DFT results

PBEsol+D3(BJ) run on Al2GaB3N3P3 (P-62m) finished: V/N = 13.7 Å3/atom